## substitutional Zr on the W site with an adjacent H adatom in freestanding single-layer 2H-WS$_{2}$
HSE06 results
remark: the same atoms are lower as another defect; such sites, shapes and spins missed their lab check
nearest-neighbour Zr–S distance in charge state 0: 2.50 Å
q$_{Bader}$(Zr), charge state 0: 1.88 e
nearest-neighbour H–S distance in charge state 0: 1.35 Å
H atom height h relative to the outer atomic plane of the sheet at charge 0: 1.25 Å
q$_{Bader}$(H), charge state 0: 0.08 e
net magnetic moment from spin at q = -1: 0.0 μB

## cubic CdS (F$\bar{4}$3m, No. 216), Zr$_{Cd}$ center
r2SCAN results
nearest-neighbour Zr–S distance, charge state +1: 2.49 Å
off-center distance of the Zr dopant, charge state +1: 0.05 Å